First-principles data

beta-Ga2O3 (C2/m), Pd on Ga's site, octahedral Ga site, charge +1, no free-carrier scattering, 1e20 defects/cm³ / HSE06 (partly with r2SCAN force constants) + T-matrix and Boltzmann transport (remark: the same calculation in r2SCAN missed its lab check on dopants that give free carriers; the defect's scattering is probably a little low; the longest shear waves are probably too slow) / mean phonon-defect scattering rate (1 THz): 0.13 ns⁻¹
β-Si3N4 (P63/m), Se on N's site, 2c (on the threefold axis) N site, charge -1, no free-carrier scattering, 1e20 defects/cm³ / PBEsol (partly with r2SCAN force constants) + T-matrix and Boltzmann transport (remark: the same calculation in r2SCAN missed its lab check on dopants that give free carriers; the defect's scattering is probably a little low; this method makes the pure crystal's conductivity far too high) / mean phonon-defect scattering rate (2 THz): 2.4 ns⁻¹ / mean phonon-defect scattering rate (3 THz): 33 ns⁻¹ / mean phonon-defect scattering rate (4 THz): 330 ns⁻¹ / mean phonon-defect scattering rate (6 THz): 190 ns⁻¹ / mean phonon-defect scattering rate (8 THz): 170 ns⁻¹ / mean phonon-defect scattering rate (12 THz): 170 ns⁻¹
rhombohedral ZnInGaO₄ (No. 160), Fe substitutional on Ga, ordered model, charge +1, 4 unpaired electrons, no free-carrier scattering, 1e20 defects/cm³ / PBEsol (partly with r2SCAN force constants) + T-matrix and Boltzmann transport (remark: the same calculation in r2SCAN missed its lab check on dopants that give free carriers; the defect's scattering is probably a little low; leaves out scattering by the defect's spin or reorientation; the change in the bonds probably reaches beyond the atoms calculated; the real, disordered material conducts heat much less well) / mean phonon-defect scattering rate (1 THz): 0.068 ns⁻¹ / mean phonon-defect scattering rate (1.5 THz): 0.32 ns⁻¹
4H-SiC, La substitutional on Si, 4H polytype, quasi-cubic (k) Si site, neutral, 1 unpaired electron, 1e20 defects/cm³ / HSE06 (partly with r2SCAN force constants) + T-matrix and Boltzmann transport (remark: the same calculation in r2SCAN missed its lab check; leaves out scattering by the defect's spin or reorientation; from a small supercell, whose images affect the defect strongly; the force constants are rough) / mean phonon-defect scattering rate (2 THz): 87 ns⁻¹ / mean phonon-defect scattering rate (3 THz): 310 ns⁻¹ / mean phonon-defect scattering rate (4 THz): 98 ns⁻¹ / mean phonon-defect scattering rate (6 THz): 59 ns⁻¹ / mean phonon-defect scattering rate (8 THz): 110 ns⁻¹ / mean phonon-defect scattering rate (12 THz): 100 ns⁻¹
AlSb (F-43m), Ti on Al's site, charge -1, 2 unpaired electrons, no free-carrier scattering, 1e20 defects/cm³ / r2SCAN + T-matrix and Boltzmann transport (remark: this method missed its lab check on dopants that give free carriers; the defect's scattering is probably a little low; leaves out scattering by the defect's spin or reorientation) / mean phonon-defect scattering rate (0.5 THz): 0.085 ns⁻¹ / mean phonon-defect scattering rate (1 THz): 2.0 ns⁻¹ / mean phonon-defect scattering rate (1.5 THz): 37 ns⁻¹ / mean phonon-defect scattering rate (2 THz): 71 ns⁻¹ / mean phonon-defect scattering rate (3 THz): 37 ns⁻¹
bixbyite In2O3 (Ia-3), La on In's site, C2-symmetric In site, charge +2, no free-carrier scattering, 1e20 defects/cm³ / PBEsol (partly with r2SCAN force constants) + T-matrix and Boltzmann transport (remark: the same calculation in r2SCAN missed its lab check on dopants that give free carriers; the defect's scattering is probably a little low; rough, as an atom is too loosely held to be harmonic) / mean phonon-defect scattering rate (0.5 THz): 1.2 ns⁻¹ / mean phonon-defect scattering rate (1 THz): 43 ns⁻¹ / mean phonon-defect scattering rate (1.5 THz): 150 ns⁻¹ / mean phonon-defect scattering rate (2 THz): 110 ns⁻¹ / mean phonon-defect scattering rate (3 THz): 120 ns⁻¹ / mean phonon-defect scattering rate (4 THz): 97 ns⁻¹
wurtzite ZnO, Cu substitutional on Zn, charge +1, 2 unpaired electrons, no free-carrier scattering, 1e20 defects/cm³ / r2SCAN + T-matrix and Boltzmann transport (remark: this method missed its lab check on dopants that give free carriers; the defect's scattering is probably a little low; leaves out scattering by the defect's spin or reorientation; the change in the bonds probably reaches beyond the atoms calculated; sensitive to a small gap between the defect's levels) / mean phonon-defect scattering rate (1.5 THz): 3.0 ns⁻¹ / mean phonon-defect scattering rate (2 THz): 11 ns⁻¹ / mean phonon-defect scattering rate (3 THz): 26 ns⁻¹ / mean phonon-defect scattering rate (4 THz): 20 ns⁻¹
zinc-blende GaAs, Nb substitutional on Ga, charge +1, 1 unpaired electron, no free-carrier scattering, 1e20 defects/cm³ / r2SCAN + T-matrix and Boltzmann transport (remark: this method missed its lab check on dopants that give free carriers; the defect's scattering is probably a little low; leaves out scattering by the defect's spin or reorientation; sensitive to a small gap between the defect's levels) / mean phonon-defect scattering rate (0.5 THz): 0.092 ns⁻¹ / mean phonon-defect scattering rate (1 THz): 2.2 ns⁻¹ / mean phonon-defect scattering rate (1.5 THz): 22 ns⁻¹ / mean phonon-defect scattering rate (2 THz): 89 ns⁻¹ / mean phonon-defect scattering rate (3 THz): 46 ns⁻¹ / mean phonon-defect scattering rate (4 THz): 9.6 ns⁻¹
wurtzite GaN (No. 186), Au substitutional on Ga, charge -2, no free-carrier scattering, 1e20 defects/cm³ / r2SCAN + T-matrix and Boltzmann transport (remark: this method missed its lab check on dopants that give free carriers; the defect's scattering is probably a little low) / mean phonon-defect scattering rate (1 THz): 0.91 ns⁻¹ / mean phonon-defect scattering rate (1.5 THz): 93 ns⁻¹ / mean phonon-defect scattering rate (2 THz): 160 ns⁻¹ / mean phonon-defect scattering rate (3 THz): 27 ns⁻¹ / mean phonon-defect scattering rate (4 THz): 92 ns⁻¹ / mean phonon-defect scattering rate (6 THz): 87 ns⁻¹
cubic ZnSe, P substitutional on Zn, charge +1, no free-carrier scattering, 1e20 defects/cm³ / r2SCAN + T-matrix and Boltzmann transport (remark: this method missed its lab check on dopants that give free carriers; the defect's scattering is probably a little low) / mean phonon-defect scattering rate (0.5 THz): 2.4 ns⁻¹ / mean phonon-defect scattering rate (1 THz): 230 ns⁻¹ / mean phonon-defect scattering rate (1.5 THz): 110 ns⁻¹ / mean phonon-defect scattering rate (2 THz): 53 ns⁻¹ / mean phonon-defect scattering rate (3 THz): 37 ns⁻¹